Simulation summary

BLYP run on MnZr3Sc3Sb2 in P-62m, Re atom occupying a Mn lattice site (ReMn), 25% Re finished: density of states within about 0.4 eV of the Fermi level = 1.111 states/eV per atom, spin polarisation near the Fermi level = 10.13 %, net spin moment of the cell = 5.47 μB, largest spin moment on one atom = 1.864 μB